{"compound": "gaseous Mn(thd)2", "system": "thd: 2,2,6,6-tetramethyl-3,5-heptanedionato", "method": "ωB97M-V//PBE0-D3(BJ)", "energy of the quartet relative to the sextet [kJ/mol]": 95.5}